{"compound": "Ru (ruthenium)", "space_group": "P6_3/mmc, No. 194", "system": "cleavage along a (0001) plane doped with Mn at Ru sites, 3.95 Mn per nm² or 1 per 4 primitive cells of the plane, neutral cell, cut between atomic planes 2.13 Å apart", "method": "r²SCAN+rVV10 on r²SCAN geometries", "remark": "not checked against measurements; r2SCAN probably overstates the clean faces' magnetism", "change in the rigid work of separation per Mn atom (from the pure crystal's) [eV]": -0.66, "peak traction (in rigid separation, estimated at r2SCAN's peak opening) [GPa]": 39.0, "relative change in the peak traction (from the pure crystal's, estimated at r2SCAN's peak opening) [%]": -7.2}